First-principles data

## CdClO3V (#62)
r²SCAN results
static permittivity: 11